First-principles data

r2SCAN predicts that a dilute Mg solute in MgCu24Al7 in Imm2 has a solution energy E_sol of the solute of -0.02 eV, a dopant solution energy at the solubility limit of 0.27 eV, a volume change per dopant atom of 3.1 Å³ and a vacancy–solute binding energy Eb of 0.12 eV.